Calculated properties

Compound, Space group, Method, Gap slope with pressure [meV/GPa], Calculated gap slope with log volume [eV], Calculated least direct gap slope with log volume [eV], Log moment slope with log volume, Hydrostatic bulk modulus [GPa]
MoTlCs2F6, Fm-3m, r2SCAN+U, 72.9, -2.82, -2.92, 0.01, 38.7